DFT results

amorphous InGaZnO4 of low density (4.75 g/cm³), In atom (bonded to 5 O at 2.03 to 2.28 Å), defect-free, quenched sample 1 by DFT-r2SCAN (remark: such values missed their lab check, which had only other elements; a learned potential made the glass) → C_Q (e²qQ/h) of ¹¹⁵In 232 MHz, EFG asymmetry parameter η 0.86